Computed values

gas-phase reaction ZnCl(NHEt) → ZnCl + NHEt | ωB97M-V//PBE0-D3(BJ) (remark: not checked against measurements) | ΔH_diss(298 K) of the bond 309.4 kJ mol⁻¹ | Gibbs free energy of reaction at 298 K and 1 bar 264 kJ mol⁻¹ | Gibbs free energy of reaction at 500 K and 1 bar 231 kJ mol⁻¹ | Gibbs free energy of reaction at 700 K and 1 bar 198 kJ mol⁻¹
gas-phase reaction BF3(NH2Me) → BF3 + MeNH2 | ωB97M(2)//PBE0-D3(BJ) (remark: this method missed its lab check) | ΔH_diss(298 K) of the bond 107.2 kJ mol⁻¹
gas-phase reaction Mo(MeCp)(CO)2(NO) → Mo(MeCp)(CO)(NO) + CO | ωB97M-V//PBE0-D3(BJ) (remark: this method missed its lab check) | ΔH_diss(298 K) of the bond 198.0 kJ mol⁻¹ | Gibbs free energy of reaction at 298 K and 1 bar 153 kJ mol⁻¹ | Gibbs free energy of reaction at 500 K and 1 bar 120 kJ mol⁻¹ | Gibbs free energy of reaction at 700 K and 1 bar 88 kJ mol⁻¹
gas-phase reaction SnH3Br → SnH3 + Br | r2SCAN-D4//PBE0-D3(BJ) | ΔH_diss(298 K) of the bond 329.6 kJ mol⁻¹
the gas-phase reaction Mo(CO)5(CNMe) → Mo(CO)4(CNMe) + CO, CNMe: methyl isocyanide | PBE0-D3(BJ) (remark: this method missed its lab check) | ΔH_diss(298 K) of the bond 169.9 kJ mol⁻¹ | reaction entropy change at 298 K, 1 bar 177 J/(mol K)
gas-phase reaction TeMe(NMe2) → TeMe + NMe2 | CCSD(T)//PBE0-D3(BJ) (remark: not checked against measurements; spin-orbit coupling is treated only roughly) | ΔH_diss(298 K) of the bond 176.1 kJ mol⁻¹
gas-phase reaction NiCl2(cod) → NiCl2 + cod, cod: 1,5-cyclooctadiene | ωB97M(2)//PBE0-D3(BJ) (remark: not checked against measurements; a ground state's spin is unsure) | ΔH_diss(298 K) of the bond 133.0 kJ mol⁻¹
gas-phase reaction Ga(triaz) → Ga + triaz, triaz: 1,3-diisopropyltriazenido | ωB97M-V//PBE0-D3(BJ) (remark: not checked against measurements; unsure, as CCSD(T) disagrees) | ΔH_diss(298 K) of the bond 332.4 kJ mol⁻¹ | Gibbs free energy of reaction at 298 K and 1 bar 293 kJ mol⁻¹ | Gibbs free energy of reaction at 500 K and 1 bar 265 kJ mol⁻¹ | Gibbs free energy of reaction at 700 K and 1 bar 235 kJ mol⁻¹
gas-phase reaction AlH2(nPr) → AlH2 + nPr | ωB97M(2)//PBE0-D3(BJ) (remark: not checked against measurements) | ΔH_diss(298 K) of the bond 329.2 kJ mol⁻¹
gas-phase reaction ScCl3(NHMe2) → ScCl3 + HNMe2 | r2SCAN-D4//PBE0-D3(BJ) (remark: not checked against measurements) | ΔH_diss(298 K) of the bond 170.7 kJ mol⁻¹
gas-phase reaction ZrH(NMe2)3 → ZrH(NMe2)2 + NMe2 | ωB97M-V//PBE0-D3(BJ) (remark: not checked against measurements) | ΔH_diss(298 K) of the bond 384.3 kJ mol⁻¹ | Gibbs free energy of reaction at 298 K and 1 bar 326 kJ mol⁻¹ | Gibbs free energy of reaction at 500 K and 1 bar 286 kJ mol⁻¹ | Gibbs free energy of reaction at 700 K and 1 bar 247 kJ mol⁻¹
the gas-phase reaction GaMe3(NCMe) → GaMe3 + MeCN, NCMe: acetonitrile | ωB97M(2)//PBE0-D3(BJ) (remark: this method missed its lab check) | ΔH_diss(298 K) of the bond 43.0 kJ mol⁻¹